Simulation summary

We ran r2SCAN+rVV10 on LaYTe2 (R3m, no. 160) and found that its free-carrier plasma energy without interband screening is 2.05 eV, its lowest of the three principal unscreened plasma energies is 1.65 eV, its lowest plasmon energy is 14.14 eV, its plasmonic figure of merit −ε′/ε″ at 633 nm is 0.19, its solar absorptance αs (opaque) is 55 % and its daylight transmittance of a 10 nm film is 73 %.
We ran r2SCAN on Pd4Pt4Al (I4/mmm) and found that its free-carrier plasma energy without interband screening is 5.87 eV, its lowest of the three principal unscreened plasma energies is 5.81 eV, its lowest plasmon energy is 22.44 eV, its plasmonic figure of merit −ε′/ε″ at 633 nm is 0.63, its solar absorptance αs (opaque) is 28 % and its daylight transmittance of a 10 nm film is 22 %.
When Pd5Cu2Au5 (C2/m) is calculated with r2SCAN, the free-carrier plasma energy without interband screening is 5.74 eV, the lowest of the three principal unscreened plasma energies is 5.25 eV, the plasmonic figure of merit −ε′/ε″ at 633 nm is 0.47, the solar absorptance αs (opaque) is 34 %, the daylight transmittance of a 10 nm film is 29 % and the width of the hyperbolic region is 0.00 eV.
When Hf4CN3 (R-3m, no. 166) is calculated with r2SCAN, the free-carrier plasma energy without interband screening is 7.44 eV, the lowest of the three principal unscreened plasma energies is 6.33 eV, the lowest plasmon energy is 19.30 eV, the plasmonic figure of merit −ε′/ε″ at 633 nm is 6.1, the solar absorptance αs (opaque) is 20 % and the daylight transmittance of a 10 nm film is 73 %.
We ran r2SCAN+rVV10 on Bi3S4 (C2/m, no. 12) and found that its free-carrier plasma energy without interband screening is 2.72 eV, its lowest of the three principal unscreened plasma energies is 1.38 eV, its lowest plasmon energy is 17.08 eV, its solar absorptance αs (opaque) is 61 %, its daylight transmittance of a 10 nm film is 40 % and its width of the hyperbolic region is 0.15 eV.
When YMg2Pt9 (R-3m) is calculated with r2SCAN, the free-carrier plasma energy without interband screening is 3.80 eV, the lowest of the three principal unscreened plasma energies is 2.61 eV, the plasmonic figure of merit −ε′/ε″ at 633 nm is 0.48, the solar absorptance αs (opaque) is 33 %, the daylight transmittance of a 10 nm film is 21 % and the width of the hyperbolic region is 0.00 eV.
When Fe3Co5 (R-3m) is calculated with r2SCAN, the free-carrier plasma energy without interband screening is 7.17 eV, the lowest plasmon energy is 8.81 eV, the plasmonic figure of merit −ε′/ε″ at 633 nm is 0.14, the solar absorptance αs (opaque) is 35 %, the daylight transmittance of a 10 nm film is 27 % and the width of the hyperbolic region is 0.00 eV.
We ran r2SCAN on ScNi3Al9 (R32, no. 155) and found that its free-carrier plasma energy without interband screening is 3.40 eV, its lowest of the three principal unscreened plasma energies is 3.15 eV, its lowest plasmon energy is 16.18 eV, its solar absorptance αs (opaque) is 47 %, its daylight transmittance of a 10 nm film is 18 % and its width of the hyperbolic region is 0.00 eV.
We ran r2SCAN on LaAg3 (Pmmn) and found that its free-carrier plasma energy without interband screening is 3.66 eV, its lowest of the three principal unscreened plasma energies is 3.07 eV, its lowest plasmon energy is 9.71 eV, its plasmonic figure of merit −ε′/ε″ at 633 nm is 0.75, its solar absorptance αs (opaque) is 37 % and its daylight transmittance of a 10 nm film is 39 %.
When Sc8P3NSe3 (R-3m) is calculated with r2SCAN, the free-carrier plasma energy without interband screening is 2.70 eV, the lowest of the three principal unscreened plasma energies is 2.13 eV, the lowest plasmon energy is 17.64 eV, the solar absorptance αs (opaque) is 59 %, the daylight transmittance of a 10 nm film is 55 % and the width of the hyperbolic region is 0.00 eV.
When PtCuGa (P3m1, no. 156) is calculated with r2SCAN, the free-carrier plasma energy without interband screening is 7.12 eV, the lowest of the three principal unscreened plasma energies is 5.24 eV, the lowest plasmon energy is 14.63 eV, the plasmonic figure of merit −ε′/ε″ at 633 nm is 0.22, the solar absorptance αs (opaque) is 36 % and the daylight transmittance of a 10 nm film is 34 %.
We ran r2SCAN+rVV10 on Cs2PdAuBr6 (I4/mmm, no. 139) and found that its free-carrier plasma energy without interband screening is 3.36 eV, its lowest of the three principal unscreened plasma energies is 1.53 eV, its lowest plasmon energy is 2.65 eV, its transparency bandwidth above the plasmon resonance is 0.00 eV, its plasmonic figure of merit −ε′/ε″ at 633 nm is 0.45 and its solar absorptance αs (opaque) is 56 %.
When Ti2In5 (P4/mbm, no. 127) is calculated with r2SCAN, the free-carrier plasma energy without interband screening is 2.42 eV, the lowest of the three principal unscreened plasma energies is 1.87 eV, the solar absorptance αs (opaque) is 43 %, the daylight transmittance of a 10 nm film is 20 % and the mean imaginary dielectric constant ε₂ due to interband transitions at wavelengths of 800 to 2500 nm is 38.
When Co3Ir (Imm2) is calculated with r2SCAN, the free-carrier plasma energy without interband screening is 5.25 eV, the plasmonic figure of merit −ε′/ε″ at 633 nm is 0.25, the solar absorptance αs (opaque) is 32 %, the daylight transmittance of a 10 nm film is 11 % and the mean imaginary dielectric constant ε₂ due to interband transitions at wavelengths of 800 to 2500 nm is 47.
We ran r2SCAN on Ca2IrPdN (P4/mmm, no. 123) and found that its free-carrier plasma energy without interband screening is 4.58 eV, its lowest of the three principal unscreened plasma energies is 2.60 eV, its lowest plasmon energy is 11.64 eV, its plasmonic figure of merit −ε′/ε″ at 633 nm is 0.45, its solar absorptance αs (opaque) is 38 % and its daylight transmittance of a 10 nm film is 35 %.
When HfTiC (Pmmn) is calculated with r2SCAN, the free-carrier plasma energy without interband screening is 3.38 eV, the lowest of the three principal unscreened plasma energies is 2.47 eV, the lowest plasmon energy is 18.71 eV, the solar absorptance αs (opaque) is 49 %, the daylight transmittance of a 10 nm film is 30 % and the width of the hyperbolic region is 0.00 eV.
We ran r2SCAN on CaLaPd2Zn2 (P-3m1, no. 164) and found that its free-carrier plasma energy without interband screening is 4.40 eV, its lowest of the three principal unscreened plasma energies is 3.31 eV, its lowest plasmon energy is 11.20 eV, its plasmonic figure of merit −ε′/ε″ at 633 nm is 0.67, its solar absorptance αs (opaque) is 36 % and its daylight transmittance of a 10 nm film is 39 %.
We ran r2SCAN on La2Pd2Cu3 (C2/m) and found that its free-carrier plasma energy without interband screening is 3.92 eV, its lowest of the three principal unscreened plasma energies is 2.55 eV, its lowest plasmon energy is 9.21 eV, its plasmonic figure of merit −ε′/ε″ at 633 nm is 0.35, its solar absorptance αs (opaque) is 41 % and its daylight transmittance of a 10 nm film is 33 %.
We ran r2SCAN on Sr3Mg4Pd4 (Immm) and found that its free-carrier plasma energy without interband screening is 3.95 eV, its lowest of the three principal unscreened plasma energies is 3.11 eV, its lowest plasmon energy is 6.85 eV, its plasmonic figure of merit −ε′/ε″ at 633 nm is 0.79, its solar absorptance αs (opaque) is 34 % and its daylight transmittance of a 10 nm film is 39 %.
We ran r2SCAN on La8AgSn2 (C2/m) and found that its free-carrier plasma energy without interband screening is 1.94 eV, its lowest of the three principal unscreened plasma energies is 1.50 eV, its lowest plasmon energy is 11.52 eV, its plasmonic figure of merit −ε′/ε″ at 633 nm is 0.26, its solar absorptance αs (opaque) is 39 % and its daylight transmittance of a 10 nm film is 26 %.
When Co4RhIr (F-43m, no. 216) is calculated with r2SCAN, the free-carrier plasma energy without interband screening is 5.47 eV, the lowest plasmon energy is 8.92 eV, the plasmonic figure of merit −ε′/ε″ at 633 nm is 0.52, the solar absorptance αs (opaque) is 34 %, the daylight transmittance of a 10 nm film is 24 % and the mean imaginary dielectric constant ε₂ due to interband transitions at wavelengths of 800 to 2500 nm is 51.
When Ti2CuZn (Fm-3m, no. 225) is calculated with r2SCAN, the free-carrier plasma energy without interband screening is 3.96 eV, the lowest plasmon energy is 14.37 eV, the solar absorptance αs (opaque) is 47 %, the daylight transmittance of a 10 nm film is 25 % and the mean imaginary dielectric constant ε₂ due to interband transitions at wavelengths of 800 to 2500 nm is 23.
We ran r2SCAN on Zr4CuAu (P4/mmm, no. 123) and found that its free-carrier plasma energy without interband screening is 3.34 eV, its lowest of the three principal unscreened plasma energies is 2.97 eV, its lowest plasmon energy is 13.75 eV, its solar absorptance αs (opaque) is 40 %, its daylight transmittance of a 10 nm film is 17 % and its width of the hyperbolic region is 0.00 eV.
When Pt2Ag3Au4 (C2/m, no. 12) is calculated with r2SCAN, the free-carrier plasma energy without interband screening is 5.77 eV, the lowest of the three principal unscreened plasma energies is 5.41 eV, the plasmonic figure of merit −ε′/ε″ at 633 nm is 0.58, the solar absorptance αs (opaque) is 32 %, the daylight transmittance of a 10 nm film is 29 % and the width of the hyperbolic region is 0.00 eV.